DFT results

crystal, space group, case, functional, remark, result
orthorhombic GeO4Ti, Pmmm, uniaxial strain ∥ [100]: -1%, PW91, -, orientationally averaged effective hole mass (harmonic average) 1.867 m_0
cubic O4SiSn, F-43m, -, PBE+U, doubtful, orientationally averaged effective hole mass (harmonic average) 2.542 m_0
tetragonal BaHf2O6Sr, P4/mmm, +3% isotropic strain within the (110) plane, GGA-PBEsol, doubtful, orientationally averaged effective hole mass (harmonic average) 1.232 m_0; strain-induced change in total energy 24.58 meV per atom
orthorhombic O5Ta2, Cmmm, -1% isotropic strain within the (010) plane, GGA-PBEsol, -, orientationally averaged effective hole mass (harmonic average) 2.049 m_0; strain-induced change in total energy 4.647 meV per atom; mean in-plane stress (negative in compression) -5.441 GPa
tetragonal BaO2, -, -, GGA-PBE, doubtful, orientationally averaged effective hole mass (harmonic average) 3.191 m_0
SSn, -, ultrathin sheet, GLLB-SC, -, orientationally averaged effective hole mass (harmonic average) 0.192 m_0
orthorhombic AlGa5P6, C222, +1.2% isotropic strain within the (001) plane, PBEsol+D3(BJ), -, orientationally averaged effective hole mass (harmonic average) 0.238 m_0; strain-induced change in total energy 2.355 meV per atom; mean in-plane stress (negative in compression) 1.585 GPa
monoclinic Al3InN8Sc4, C2/m, uniaxial strain ∥ [100]: +1%, GGA-PBE, -, "orientationally averaged effective hole mass (harmonic average) 0.457 m_0; strain-induced change in total energy 0.782 meV per atom; uniaxial stress (+ tensile, − compressive) 2.300 GPa"